Task: estimate the HSE06+D3 result for ordered HfS1.5Se0.5 (P-3m1).
Answer: calculated bandgap 1.54 eV

Task: estimate the DFT (r2SCAN) result for an Y-on-Hf substitution in AlHf2Pt2Sb (Fdd2) (1 in 8).
Answer: lattice parameter along the a axis 8.904 Å, b-axis length 8.929 Å, unit cell dimension c 12.59 Å, average distance from the dopant site to its 10 nearest neighbors 3.032 Å and relative change in volume per atom 1.712 %